| Crystal | Space group | Method | 450 nm reflectance [%] | 550 nm reflectance [%] | 633 nm reflectance [%] | 650 nm reflectance [%] |
|---|---|---|---|---|---|---|
| Zr8Sc | I4/mmm, #139 | r²SCAN | 51 | 53 | 58 | 59 |